Compound & Symmetry & System & Functional & Remark & Result \\
\hline
amorphous HfO$_2$ with 6.7×10¹⁴ OH/cm² & - & reaction O-H* + Hf(NMe2)4 → O-Hf(NMe2)3* + HNMe2 (Hf(NMe2)4 = tetrakis(dimethylamido)hafnium) at a full inhibitor layer of benzenethiol (bound by PhSH + OH* → C6H5S* + H2O; 4.2 per nm²), less one molecule per cell,, 1.19 nm² periodic slab model & HSE06-D3(BJ)//r²SCAN+rVV10 & not checked against measurements; a surface atom is drawn up, over an unknown barrier; one patch of a glass that a learned potential made & adsorbed-product state energy with respect to the isolated reactants -0.68 eV \\
In-Ga-Zn oxide (amorphous, 4:1:1 metal atomic ratio) & - & In atom (bonded to 4 O and 1 H; to 5 O without the defect; 2.16 Å from the defect) at an O vacancy holding two H (charge +2; as one H on metal and a hydroxyl; the missing O was bonded to 4 In; nearest metals In at 2.1 Å, In at 2.2 Å, In at 2.3 Å, In at 2.7 Å and In at 3.6 Å) & r²SCAN & such values missed their lab check, which had only other elements; a learned potential made the glass; includes a lasting rearrangement of the glass & ¹¹⁵In NMR quadrupolar coupling parameter C_Q 258 MHz; quadrupole asymmetry parameter η 0.55 \\
hexagonal La2O3 & P-3m1 & Nb on La's site & DD-RSH-CAM & less sure for a partly filled d or f shell; r2SCAN misplaces the host's 4f levels; the host's gap may be too wide & ε(2+/+) − E$_v$ 4.50 eV; E$_c$ − ε(2+/+) 1.78 eV; ε(+/-) − E$_v$ 4.95 eV; E$_c$ − ε(+/-) 1.33 eV; ε(-/2-) − E$_v$ 5.84 eV; E$_c$ − ε(-/2-) 0.44 eV \\
gas-phase silylation reaction Nb(CH$_3$)$_3$Cl$_2$ + SiH$_4$ → Nb(SiH$_3$)(CH$_3$)$_2$Cl$_2$ + CH$_4$ & - & - & transition-state theory with Eckart tunneling on ωB97M-V//ωB97X-D3(BJ) & not checked against measurements & base-10 logarithm of the high-pressure-limit probability of reaction per collision at 100 °C -20.3; base-10 logarithm of the high-pressure-limit probability of reaction per collision at 200 °C -17.0; base-10 logarithm of the high-pressure-limit probability of reaction per collision at 300 °C -14.7; base-10 logarithm of the high-pressure-limit probability of reaction per collision at 400 °C -13.1 \\
the gas-phase reaction SeH2 + H2O → SeH(OH) + H2 & - & - & transition-state theory on CCSD(T)//PBE0-D3(BJ) & not checked against measurements; the barrier from the reactants' complex may be much higher & log10 k$_{eff}$ (s⁻¹) per molecule at 100 Pa co-reactant pressure and 200 °C -38.6; log10 k$_{eff}$ (s⁻¹) per molecule at 100 Pa co-reactant pressure and 300 °C -31.2; log10 k$_{eff}$ (s⁻¹) per molecule at 100 Pa co-reactant pressure and 400 °C -26.0 \\
aqueous-phase deprotonation step [MoOF(OH)$_2$(H$_2$O)$_2$] → [MoOF(OH)$_3$]⁻ + H$_2$O + H⁺ & - & - & LC-ωPBE-D3(BJ)/SMD//B3LYP-D4 with no outer waters and a literature proton hydration energy & the same calculation in ωB97M-V/SMD missed its lab check; the method's mean absolute error on like measurements is 4.1 log units & pK_a at 25 °C 1.5 \\
adsorbed CCHCHCHC on Ru(10-11) & - & - & RPBE//rev-vdW-DF2 & the same calculation in rev-vdW-DF2 missed its lab check & formation energy with CH$_4$(g) and H$_2$(g) as reference states 5.37 eV \\
gaseous PtOCl & - & name: chlorooxoplatinum & binary-encounter-Bethe (BEB) theory on Hartree-Fock orbitals with an ωB97M-V threshold & not checked against measurements; its ionization threshold is unsure; Hartree-Fock's electronic state may differ from DFT's; a ground state's spin is unsure; spin-contaminated & 12 eV total electron ionisation (EI) cross-section 0.183 Å²; 15 eV total electron ionisation (EI) cross-section 1.03 Å²; 20 eV total electron ionisation (EI) cross-section 3.04 Å²; 30 eV total electron ionisation (EI) cross-section 5.95 Å²; 50 eV total electron ionisation (EI) cross-section 8.50 Å²; 70 eV total electron ionisation (EI) cross-section 9.18 Å² \\